| formula | symmetry | functional | result |
|---|---|---|---|
| CoPtSn4 | R-3m | r²SCAN | elastic stiffness constant C$_{11}$ 154 GPa; elastic stiffness constant C$_{12}$ 80.7 GPa; elastic stiffness constant C$_{13}$ 84.5 GPa; elastic stiffness constant C$_{33}$ 152 GPa; elastic stiffness constant C$_{44}$ 44.2 GPa; elastic stiffness constant C$_{14}$ 3.7 GPa |
| C$_3$H$_{10}$CdCl$_2$O$_2$S | Pna2$_1$, orthorhombic | r2SCAN+rVV10 | CBM effective mass 1.10 mₑ |
| NaAgPuCl$_6$ | P$\bar{3}$1c, trigonal | r2SCAN+rVV10 | ab-plane effective electron mass 21 mₑ |
| ordered Mg$_{2.5}$Zn$_{0.5}$In | P6$_3$/mmc, hexagonal | r²SCAN | colour parameter L* 91; redness (a*) -1; b* (CIELAB color) -2; C* 2 |
| LiAgFeBr$_5$ | C2/c, monoclinic | r2SCAN+U+rVV10 | hole effective mass along a direction 5° from [101] 1.9 mₑ; hole effective mass along the b axis 8.1 mₑ; hole effective mass along a direction 2° from [10$\bar{1}$] 9.8 mₑ |
| LaFeB | P4/nmm | r2SCAN+rVV10 | V$_{zz}$ at the B nucleus 0.15 ×10²¹ V/m²; quadrupole asymmetry parameter for boron 0.00; magnitude of e²qQ/h at the B site 0.149 MHz; highest B NQR frequency 0.075 MHz |
| Mg$_2$In | Pmmn, orthorhombic | r²SCAN | colour parameter L* 93; redness (a*) -1; b* (CIELAB color) -1; C* 1 |
| Ba2Ag2CoO2Se2 | I4/mmm | r²SCAN | valence-band hole effective mass within the ab plane 0.66 mₑ; hole effective mass along the c axis 3.5 mₑ |
| ordered Hf$_{0.5}$Zr$_{0.5}$Co | Fm$\bar{3}$m, cubic | r2SCAN + SOC | μ₀M_spin 0.34 T |
| Ba2Pd7ZnP3 | I-4m2 | r²SCAN | shortest Pd–P bond length 2.43 Å; Pd–Pd nearest-neighbor distance 2.71 Å; shortest Pd–Zn bond length 2.71 Å; shortest Ba–P bond length 3.18 Å |
| Ra2MgPtO6 | Fm-3m | r²SCAN | shortest Pt–O bond length 1.97 Å; shortest Mg–O bond length 2.13 Å; shortest Ra–O bond length 2.90 Å |
| RbTlSbF$_5$ | Cmcm, orthorhombic | r²SCAN | V$_{zz}$ at the Rb nucleus -2.50 ×10²¹ V/m²; quadrupole asymmetry parameter for rubidium 0.21; magnitude of e²qQ/h at the Rb site 8.07 MHz; highest Rb NQR frequency 4.06 MHz; V$_{zz}$ at the Tl nucleus 1.26 ×10²¹ V/m²; quadrupole asymmetry parameter for thallium 0.51 |
| YBiOSe$_2$ | P4/nmm, tetragonal | r2SCAN+rVV10 | linear pressure coefficient of E$_g$ -31.9 meV/GPa; computed bandgap volume deformation potential α$_V$ 2.00 eV; computed hydrostatic deformation potential of the lowest direct gap (dE/d ln V) 2.22 eV; bulk modulus B 62.6 GPa |
| SrLaPd2Sb2 | P-3m1 | r2SCAN+rVV10 | V$_{zz}$ at the Sb nucleus -13.5 ×10²¹ V/m²; quadrupole asymmetry parameter for antimony 0.00; magnitude of e²qQ/h at the Sb site 177 MHz; highest Sb NQR frequency 53.1 MHz |
| Ti$_2$GaC MAX phase | P6$_3$/mmc, hexagonal | r²SCAN | compression modulus 151 GPa |
| CaY$_2$PtO$_6$ | P2$_1$/c, monoclinic | r²SCAN | energy separation ΔE to the next valence band 0.16 eV |